{"compound": "α-Zr", "space_group": "P63/mmc, No. 194", "system": "r2SCAN-relaxed structure", "method": "DFT-r2SCAN", "(ρ₀λ)_a, constant mean free path [×10⁻¹⁶ Ω m²]": 16.4, "(ρ₀λ)_c, constant mean free path [×10⁻¹⁶ Ω m²]": 11.5, "ρ0λ from the directionally averaged conductivity in the constant-mean-free-path approximation [×10⁻¹⁶ Ω m²]": 14.4}